DFT results

SevenNet-0 (machine-learned potential) gives Sc3Cu4 (I4/mmm, tetragonal) an elastic constant C44 of 33.62 GPa, a Poisson's ratio (Hill average) of 0.386, a longitudinal speed of sound in a polycrystal of 4.854 km/s, a transverse speed of sound in a polycrystal of 2.094 km/s and an elastic Debye temperature of 276.4 K.
rigid-ion Morse (force field) predicts that Ba4CaO5 (I4/m) has an elastic constant C44 of 19.68 GPa, a Poisson's ratio (Hill average) of 0.278, a longitudinal speed of sound in a polycrystal of 4.299 km/s, a transverse speed of sound in a polycrystal of 2.383 km/s and an elastic Debye temperature of 294.8 K.
PET-MAD-S 1.6 (machine-learned potential) gives FrLiHgSe2 (I-4m2, tetragonal) an elastic constant C44 of 14.32 GPa, a Poisson's ratio (Hill average) of 0.251, a longitudinal speed of sound in a polycrystal of 2.622 km/s, a transverse speed of sound in a polycrystal of 1.511 km/s and an elastic Debye temperature of 160.3 K.
rVV10 gives As4SeS2 (R-3m, rhombohedral) an elastic constant C44 of 28.79 GPa and a Poisson's ratio (Hill average) of 0.262.
PET-OMat-S (machine-learned potential) predicts that MnNiSb2 (P-3m1) (remark: not the ground state) has an elastic constant C44 of 56.48 GPa, a Poisson's ratio (Hill average) of 0.243, a longitudinal speed of sound in a polycrystal of 3.894 km/s, a transverse speed of sound in a polycrystal of 2.270 km/s and an elastic Debye temperature of 282.0 K.
rigid-ion Morse (force field) predicts that ZnSiO3 (R32) has an elastic constant C44 of 44.20 GPa, a Poisson's ratio (Hill average) of 0.349, a longitudinal speed of sound in a polycrystal of 7.784 km/s, a transverse speed of sound in a polycrystal of 3.747 km/s and an elastic Debye temperature of 603.9 K.
MACE-MPA-0 (machine-learned potential) predicts that CdScBi (P4/nmm, tetragonal) has an elastic constant C44 of 16.10 GPa, a Poisson's ratio (Hill average) of 0.290, a longitudinal speed of sound in a polycrystal of 2.993 km/s, a transverse speed of sound in a polycrystal of 1.629 km/s and an elastic Debye temperature of 181.8 K.
SevenNet-0 (machine-learned potential) predicts that Hf3Co2Li3 (P-62m, hexagonal) (remark: doubtful: it relaxed to a cell whose proportions differ from the given one's by over 8%) has an elastic constant C44 of 23.70 GPa, a Poisson's ratio (Hill average) of 0.401, a longitudinal speed of sound in a polycrystal of 3.596 km/s, a transverse speed of sound in a polycrystal of 1.460 km/s and an elastic Debye temperature of 191.8 K.
SevenNet-0 (machine-learned potential) predicts that SrIn2SnO6 (R-3, rhombohedral) has an elastic constant C44 of 26.67 GPa, a Poisson's ratio (Hill average) of 0.297, a longitudinal speed of sound in a polycrystal of 5.128 km/s, a transverse speed of sound in a polycrystal of 2.753 km/s and an elastic Debye temperature of 362.9 K.
MACE-MPA-0 (machine-learned potential) gives Fe2CoPt2Ni (P4mm, tetragonal) an elastic constant C44 of 122.7 GPa, a Poisson's ratio (Hill average) of 0.306, a longitudinal speed of sound in a polycrystal of 5.141 km/s, a transverse speed of sound in a polycrystal of 2.717 km/s and an elastic Debye temperature of 382.7 K.
SevenNet-l3i5 (machine-learned potential) predicts that Y6Ga3O2 (I4/mmm, tetragonal) has an elastic constant C44 of 14.04 GPa, a Poisson's ratio (Hill average) of 0.350, a longitudinal speed of sound in a polycrystal of 4.613 km/s, a transverse speed of sound in a polycrystal of 2.213 km/s and an elastic Debye temperature of 260.5 K.
PET-MAD-S 1.6 (machine-learned potential) predicts that ordered BaS0.25Se0.75 (R-3m, rhombohedral) has an elastic constant C44 of 30.85 GPa, a Poisson's ratio (Hill average) of 0.247, a longitudinal speed of sound in a polycrystal of 3.938 km/s, a transverse speed of sound in a polycrystal of 2.283 km/s and an elastic Debye temperature of 229.2 K.